Simulation summary

cubic BCaIr<sub>3</sub> in No. 221
functional: RPA@r2SCAN
E<sub>f</sub>: -0.28 eV atom⁻¹

LaIrGa5 in P4/mmm
functional: hybrid DFT (HSE06)
E<sub>f</sub>: -0.64 eV atom⁻¹

tetragonal Pt<sub>3</sub>Ti in No. 139
functional: r2SCAN+rVV10
E<sub>f</sub>: -0.88 eV atom⁻¹

rhombohedral Mn<sub>3</sub>Nb<sub>2</sub>Sn in No. 166
functional: DFT (PBEsol)
E<sub>f</sub>: -0.03 eV atom⁻¹

hexagonal B<sub>6</sub>ScW<sub>2</sub> in No. 191
functional: r2SCAN-L
E<sub>f</sub>: -0.42 eV atom⁻¹

orthorhombic Li<sub>5</sub>Mn in No. 65
functional: DFT (LDA)
remark: not the ground state; doubtful: it includes the strain energy of another functional's geometry
E<sub>f</sub>: 0.37 eV atom⁻¹

Ag2CdSiO4 in I-42m
functional: N12
E<sub>f</sub>: -1.31 eV atom⁻¹

hexagonal AuBa in No. 194
functional: DFT (LDA)
E<sub>f</sub>: -0.59 eV atom⁻¹

hexagonal IrLa in No. 194
functional: RPA@r2SCAN
remark: doubtful: it includes the strain energy of another functional's geometry
E<sub>f</sub>: -0.59 eV atom⁻¹

tetragonal Ag<sub>2</sub>CaS<sub>2</sub> in No. 141
functional: PET-OMAD-S (machine-learned potential)
E<sub>f</sub>: -0.87 eV atom⁻¹

La2SbSe in P4/mmm
functional: hybrid DFT (HSE06)
remark: doubtful: it includes the strain energy of another functional's geometry
E<sub>f</sub>: -1.86 eV atom⁻¹

monoclinic CuMnP<sub>4</sub> in No. 10
functional: DFT (r2SCAN)
E<sub>f</sub>: -0.17 eV atom⁻¹

cubic CuMgNiSc in No. 216
functional: DFT (PBEsol)
E<sub>f</sub>: -0.25 eV atom⁻¹

tetragonal Rh<sub>2</sub>TaZn in No. 139
functional: DFT (PBEsol)
E<sub>f</sub>: -0.59 eV atom⁻¹

orthorhombic HfN<sub>4</sub>TaTi<sub>2</sub> in No. 65
functional: DFT (PBEsol)
E<sub>f</sub>: -1.71 eV atom⁻¹

FrBiF6 in R-3
functional: r2SCAN+SOC
E<sub>f</sub>: -2.33 eV atom⁻¹